Computed values

According to DFT (r2SCAN), a Zn atom (bonded to 4 O; 2.71 Å from the defect) at interstitial H (charge -1; as a hydroxyl; nearest metals Zn at 2.4 Å, Zn at 2.5 Å, Zn at 2.6 Å, Zn at 2.7 Å and In at 2.8 Å) in amorphous In-Ga-Zn oxide (In:Ga:Zn = 1:1:2) (remark: not checked against measurements; a learned potential made the glass; it may ionize in a larger cell; metals trap two of the electrons, and in HSE06 such forms are almost never as stable as charge +1; without the cell's charged background, about 0.2 eV higher per unit of positive charge; with the core hole its sign may differ) has an initial-state Zn 1s binding-energy shift (relative to its element's mean in the defect-free film) of 0.10 eV and an initial-state Zn 1s binding-energy shift (relative to the same atom without the defect) of 0.01 eV.